Calculated properties

compound, system, method, remark, "ΔE_B(O 1s, initial state) with respect to the pristine-film O average [eV]", initial-state oxygen 1s core-electron binding energy minus that of the same atom without the defect [eV]
InGaZnO₄ in the amorphous phase, "O atom (bonded to 1 In, 1 Ga and 1 Zn; 3.46 Å from the defect) at an O vacancy (charge 0; the missing O was bonded to 2 Ga and 1 Zn; nearest metals Ga at 1.6 Å, Zn at 1.6 Å, Ga at 1.7 Å, Zn at 3.1 Å and In at 3.3 Å)", r²SCAN, not checked against measurements; a learned potential made the glass; with the core hole its sign may differ, -0.11, -0.04